RuWMoO8 (Cm)
functional: PBEsol
shortest W nearest-neighbour distance: 1.767 angstrom
longest W bond length in the first coordination shell: 2.095 angstrom

NiCuSn2 intermetallic (P21/m)
functional: PBEsol
frequency of the lowest Γ-point optical mode (negative values denote imaginary frequencies): 72.46 1/cm

SrPbW2O8 (strontium lead tungsten oxide) (I-4), at the lattice parameters of BaSrW2O8
functional: GAM
harmonic average of the effective mass of holes over crystal directions: 2.644 m_e

Ba4NiP (barium nickel phosphide) (P2/m)
functional: PET-OMat-S (machine-learned potential)
remark: without LO-TO splitting
highest phonon wavenumber at q = 0 (without LO–TO splitting): 206 1/cm

Fe3N8 (iron nitride) (R-3m), collinear up-up-down state
functional: LDA
total magnetic moment per atom: 0.11 μ_B/atom

MgIn2O4 (Cmce)
functional: vdW-DF2
formation energy from the elements: -2.05 eV/atom

Sn3Ge3Se5Te (P3m1)
functional: r²SCAN
computed smallest direct gap: 0.444 eV

CuO (copper oxide) (P42/mmc), ε_biax = +2.25% in the (110) plane
functional: r²SCAN
strain along the (110) plane normal: -4.183 %

TaPt6Sn intermetallic (P4/mmm)
functional: PET-OMat-S (machine-learned potential)
remark: without LO-TO splitting
highest phonon wavenumber at q = 0 (without LO–TO splitting): 169 1/cm

PtCu3 (P4/nmm), -2.4% biaxial strain in the (001) plane
functional: PET-MAD-S 1.6 (machine-learned potential)
mean atomic volume: 12.4 Å^3/atom

C3MoSiTi (P3m1)
functional: r²SCAN
mass density: 4.762 g/cm3
average nearest-neighbor distance ⟨dNN⟩: 1.951 angstrom
length of lattice vector a: 3.178 angstrom
unit-cell parameter c: 8.289 angstrom
average distance from the Mo site to its 4 nearest neighbors: 2.029 angstrom

Ru7Pb3 intermetallic (C2/m)
functional: rMS-RPBEl
N(E) within ~0.2 eV of EF: 1.171 states/eV per atom